Q: What does VASP (PBEsol) give for GaP with Be impurities at 10^17.25 cm⁻³, grown at 750 °C under conditions corresponding to 0 on a scale from anion-poor (0) to anion-rich (1)?
A: The log10 hole carrier concentration (cm-3) is 17.22, the acceptor transition level relative to the VBM is 0.0392 eV and the supersaturation Δμ is -0.892 eV.

Q: What does DFT (r2SCAN) give for rutile NiO2?
A: The mass per unit volume is 5.79 g/cm3 and the crystal binding energy relative to isolated atoms is 4.20 eV/atom.

Q: What does the learned potential PET-MAD (on structures that it relaxed and DFT didn't) give for Cl6CuK2Rh in C2/m (ion: Cu, by: vacancy)?
A: The Cu vacancy migration barrier from a machine-learned potential is 1.78 eV.

Q: What does r2SCAN+rVV10 give for CsHf3Pd5 in Amm2?
A: The mass per unit volume is 8.94 g/cm3, the decomposition energy (negative if stable) is 172 meV atom⁻¹, the crystal binding energy relative to isolated atoms is 5.32 eV/atom and the DOS at the Fermi level is 0.74 per eV per atom.